Calculated properties

r²SCAN predicts that orthorhombic Pca2_1 ZrO2 with Gd and Sc on 6.25% and 6.25% of the cation sites and compensating V_O on 3.12% of the O sites (stress-free, one quasi-random Zr28Gd2Sc2O62 cell, single domain, axis 1 the long one and 3 along the polarization as counted from fluorite) (remark: not checked against measurements; a more distorted form of the stress-free polar phase is lower) has a second-order elastic constant C11 of 326 GPa, a second-order elastic constant C22 of 364 GPa, a second-order elastic constant C33 of 374 GPa, a second-order elastic constant C23 of 126 GPa, a second-order elastic constant C13 of 107 GPa and a second-order elastic constant C12 of 133 GPa.
transition-state theory on optB88-vdW//r2SCAN+rVV10 predicts that the reaction O-H* + MoO2Cl2 → O-MoO2Cl* + HCl at a full inhibitor layer of aniline (bound by aniline + OH* → C6H6N* + H2O; 3.4 per nm²), less one molecule per cell, on a-SiO2 slab with 4.1 surface OH per nm² (1.45 nm² cell, gas at 10 Pa) (remark: not checked against measurements; one patch of a glass that a learned potential made; the slab has a lower form; with estimated vibrations) has an Arrhenius activation energy Ea with the adsorbed state as initial state, T = 400 °C of 0.96 eV, a log10 of the forward rate constant from the adsorbed state (s⁻¹) at 400 °C of 6.1, a log10 of the reverse rate constant in s⁻¹ at 400 °C of 9.9 and a base-10 logarithm of the reactive sticking coefficient, 400 °C of -6.2.
r²SCAN predicts that a Zn atom (bonded to 4 O; 3.45 Å from the defect) at an O vacancy holding one H (charge +1; as H on metal; the missing O was bonded to 2 In and 1 Ga; nearest metals Ga at 1.8 Å, In at 2.2 Å, In at 2.4 Å, Ga at 3.4 Å and Zn at 3.5 Å) in non-crystalline In–Ga–Zn oxide with [In]:[Ga]:[Zn] = 3:1:2 (remark: not checked against measurements; a learned potential made the glass; without the cell's charged background, about 0.2 eV higher per unit of positive charge; with the core hole its sign may differ) has a Zn 1s binding energy shift in the initial-state approximation, relative to the Zn mean in the pristine film of -0.34 eV and an initial-state Zn 1s core-level binding energy shift relative to the same atom in the defect-free structure of -0.01 eV.
r2SCAN on r2SCAN+rVV10 geometries predicts that a Cl atom (in Cl4Ta; bonded to Ta; one of 2 alike) of the adsorbed product of the step O-H* + TaCl5 → O-TaCl4* + HCl on hydroxylated m-HfO2(-111) slab with 2.3 singly coordinated and 2.3 bridge-bonded OH groups per nm² of surface (coverage 0.76 per nm²) (remark: the product may have lower forms) has a ground-state Bader charge of Cl of -0.55 e, a q_Bader(Cl) with the core hole (hole charge included) of 0.11 e, a ΔN_Bader of the adsorbate (core-hole state minus ground state, overestimates charge transfer) of 0.28 and an initial-state ΔBE(Cl 2p3/2) range across like atoms (max − min) of 0.10 eV.
GGA-PBEsol gives the band of the C-H stretch of CH3 bonded to N (the highest in wavenumber of 4 such; one mode per cell) at the reacting site after the step N-H* + Hf(NEtMe)4 → N-Hf(NEtMe)3* + HNEtMe on β-Si3N4(0001) with 6.0 NH2 and 6.0 NH per nm² (1.5 nm² cell) (remark: not checked against measurements; the product may have lower forms) an integrated IR absorption intensity per cell, polarised along the surface normal of 1.1 km/mol.
harmonic transition-state theory on RPBE//rev-vdW-DF2 gives cleavage of fluorine from surface-bound SiFI3, with SiI3 and F both staying adsorbed, on NbSi2(10-12) terminated by silicon (remark: the path may rise further; only an estimate, as no saddle converged; the reactant is unbound in this method, so this means little) a log10 of the forward rate constant in s⁻¹ at 200 °C of 8.5, a log10 of the forward rate constant in s⁻¹ at 300 °C of 9.2 and a log10 of the forward rate constant in s⁻¹ at 400 °C of 9.7.
r²SCAN gives a freestanding 1.11-nm-thick (111)-oriented thin film of Ir [Fm-3m] (5 atomic layers, with 7.8 N atoms/nm² adsorbed in an ordered layer on the top face, 300 K, current along [10-1]) (remark: not checked against measurements; the adsorbed layer is unstable against desorbing as molecules) a G_ball/W of 21.0 G₀/nm, a G_ballistic/A of 1.46 ×10¹⁵ S/m², a ballistic G/A as a fraction of the bulk value of 0.728 and an electrical conductivity normalized to the bulk value for the same constant relaxation time of 0.473.
r2SCAN + harmonic transition-state theory predicts that regular Al-O bond near the a-Al2O3/a-In3GaZn2O8 interface (2.8 Å into the amorphous Al2O3 from interface 2, total charge 0, reaction: Al-O + H2O → Al-OH + H-O) (remark: one path at one site in one model; the bonds that change differ from those named; may include a change elsewhere in the stack; only H's modes are counted, with one too many at the saddle; no tunnelling; not checked against measurements) has a ratio of forward rate constants for H and D, kf(H)/kf(D), at 125 °C of 2.1 and a ratio of forward rate constants for H and D, kf(H)/kf(D), at 400 °C of 1.4.